First-principles data

Crystal  Space group  Method  Real dielectric function ε1(633 nm)  ε2 at 633 nm
triclinic CuBr3  P-1  r2SCAN+rVV10  -1.9  7.9